First-principles data

Calculations on the (201) surface of orthorhombic AlPtSc [Pnma, No. 62] with r²SCAN yield a surface energy γ of 1.63 J/m^2.
With r²SCAN, we obtain for the (0001) surface of Rb3ReO5 [P-3] a surface energy γ of 0.21 J/m^2.
Calculations on the (101̄7) surface of rhombohedral Cl₆GeTi [R3, No. 146] with r2SCAN+rVV10 yield a surface energy γ of 0.21 J/m^2.
Calculations on the (111) surface of tetragonal MgNiO₂ [P4₂/mmc, No. 131] with r2SCAN+U yield a surface energy γ of 3.13 J/m^2.